Formula; Symmetry; Method; Remark; Result
rhombohedral MnSn(BO₃)₂; R3̄, #148; r2SCAN+U; -; stiffness matrix element C15 2.8 GPa
SrCa2Ag2Al7; R-3m; r2SCAN meta-GGA; -; "stiffness matrix element C11 125 GPa; stiffness matrix element C12 35.3 GPa; stiffness matrix element C13 37.0 GPa; stiffness matrix element C33 141 GPa; stiffness matrix element C44 47.0 GPa; stiffness matrix element C14 -3.3 GPa"
trigonal Sc₃As₂P; P3̄m1, #164; r2SCAN meta-GGA; -; "stiffness matrix element C11 175 GPa; stiffness matrix element C12 49.1 GPa; stiffness matrix element C13 61.4 GPa; stiffness matrix element C33 163 GPa; stiffness matrix element C44 75.5 GPa; stiffness matrix element C14 16.8 GPa"
Ti5NiRh4; P4/mmm; r2SCAN meta-GGA; elastically unstable; "stiffness matrix element C11 190 GPa; stiffness matrix element C12 223 GPa; stiffness matrix element C13 173 GPa; stiffness matrix element C33 236 GPa; stiffness matrix element C44 59.8 GPa; stiffness matrix element C66 61.5 GPa"
monoclinic Ba₄YCo₃O₁₂; Cm, #8; r2SCAN+U; -; stiffness matrix element C46 -1.9 GPa
monoclinic AgBi₂S₃Cl; P2₁/m, #11; r2SCAN meta-GGA; -; stiffness matrix element C46 -4.4 GPa
InCrAsO6; P42nm; r2SCAN+U; -; "stiffness matrix element C11 288 GPa; stiffness matrix element C12 189 GPa; stiffness matrix element C13 152 GPa; stiffness matrix element C33 437 GPa; stiffness matrix element C44 53.8 GPa; stiffness matrix element C66 211 GPa"
monoclinic MnN₂F₄; C2/m, #12; r2SCAN+U+rVV10; -; stiffness matrix element C46 -0.3 GPa
monoclinic Ti₆P₂N; C2/m, #12; r2SCAN meta-GGA; -; "stiffness matrix element C11 258 GPa; stiffness matrix element C12 121 GPa; stiffness matrix element C13 104 GPa; stiffness matrix element C22 275 GPa; stiffness matrix element C23 129 GPa; stiffness matrix element C33 300 GPa"
skutterudite Co₂Ge₃S₃; -; r2SCAN meta-GGA; -; "stiffness matrix element C11 236 GPa; stiffness matrix element C12 54.0 GPa; stiffness matrix element C13 63.5 GPa; stiffness matrix element C33 235 GPa; stiffness matrix element C44 97.7 GPa; stiffness matrix element C14 10.5 GPa"
tetragonal CuAuSn; I4/mmm, #139; r2SCAN meta-GGA; -; "stiffness matrix element C11 138 GPa; stiffness matrix element C12 73.4 GPa; stiffness matrix element C13 88.5 GPa; stiffness matrix element C33 176 GPa; stiffness matrix element C44 35.7 GPa; stiffness matrix element C66 33.0 GPa"
La4ZrN4; R-3m; r2SCAN+rVV10; elastically unstable; "stiffness matrix element C11 178 GPa; stiffness matrix element C12 52.4 GPa; stiffness matrix element C13 50.5 GPa; stiffness matrix element C33 141 GPa; stiffness matrix element C44 -16.0 GPa; stiffness matrix element C14 0.2 GPa"
BaSr(SeO3)2; R-3; r2SCAN meta-GGA; -; "stiffness matrix element C11 97.8 GPa; stiffness matrix element C12 46.3 GPa; stiffness matrix element C13 39.8 GPa; stiffness matrix element C33 43.6 GPa; stiffness matrix element C44 21.2 GPa; stiffness matrix element C14 4.7 GPa"
orthorhombic La₄NiPt₃; Pmm2, #25; r2SCAN meta-GGA; -; "stiffness matrix element C44 32.1 GPa; stiffness matrix element C55 15.3 GPa; stiffness matrix element C66 25.4 GPa"
monoclinic Al₉Si₂O₁₆(BO₃); Cm, #8; r2SCAN meta-GGA; -; stiffness matrix element C46 5.7 GPa
monoclinic Ge(SeO₃)₂; P2₁/c, #14; r2SCAN meta-GGA; -; stiffness matrix element C46 8.1 GPa
nitromagnesite (Mg(NO₃)₂·6H₂O); -; r2SCAN+rVV10; -; "stiffness matrix element C44 4.8 GPa; stiffness matrix element C55 10.0 GPa; stiffness matrix element C66 17.7 GPa; stiffness matrix element C15 -7.9 GPa; stiffness matrix element C25 -7.2 GPa; stiffness matrix element C35 0.0 GPa"
tetragonal Ti₂RhGa; P4/mmm, #123; r2SCAN meta-GGA; -; "stiffness matrix element C11 170 GPa; stiffness matrix element C12 137 GPa; stiffness matrix element C13 149 GPa; stiffness matrix element C33 188 GPa; stiffness matrix element C44 84.3 GPa; stiffness matrix element C66 57.8 GPa"
rhombohedral ScHfAs₂; R3̄m, #166; r2SCAN meta-GGA; -; "stiffness matrix element C11 199 GPa; stiffness matrix element C12 55.6 GPa; stiffness matrix element C13 77.6 GPa; stiffness matrix element C33 177 GPa; stiffness matrix element C44 90.9 GPa; stiffness matrix element C14 29.3 GPa"
monoclinic Ca₂Al₅; C2/m, #12; r2SCAN meta-GGA; -; "stiffness matrix element C11 90.2 GPa; stiffness matrix element C12 35.7 GPa; stiffness matrix element C13 30.0 GPa; stiffness matrix element C22 109 GPa; stiffness matrix element C23 35.3 GPa; stiffness matrix element C33 105 GPa"
trigonal Y₆NiSi₂S₁₄; P3, #143; r2SCAN meta-GGA; -; stiffness matrix element C15 -0.8 GPa
orthorhombic PbCrO(BO₃); Pnma, #62; r2SCAN+U; -; "stiffness matrix element C44 91.5 GPa; stiffness matrix element C55 82.0 GPa; stiffness matrix element C66 64.4 GPa"
triclinic MgNiCo₅O₁₂; P1, #1; r2SCAN+U+rVV10; -; "stiffness matrix element C24 -0.3 GPa; stiffness matrix element C25 4.4 GPa; stiffness matrix element C26 1.5 GPa; stiffness matrix element C34 -0.1 GPa; stiffness matrix element C35 -0.1 GPa; stiffness matrix element C36 0.3 GPa"
monoclinic ordered CdSiAs₁.₅P₀.₅; C2, #5; r2SCAN meta-GGA; -; "stiffness matrix element C44 46.0 GPa; stiffness matrix element C55 30.4 GPa; stiffness matrix element C66 50.0 GPa; stiffness matrix element C15 -16.4 GPa; stiffness matrix element C25 2.8 GPa; stiffness matrix element C35 9.2 GPa"